Simulation summary

crystal  space group  theory  plasma frequency ωp [eV]  root-mean-square Fermi velocity [×10⁵ m/s]  ρ0 × λ [×10⁻¹⁶ Ω m²]  minimum plasma frequency [eV]  max. plasma freq. [eV]  product of bulk resistivity and mean free path (ρ0λ) along the optimal axis [×10⁻¹⁶ Ω m²]
MoFe₁₄Al  Cmmm  r²SCAN  3.29  3.01  15.9  2.41  3.70  12.6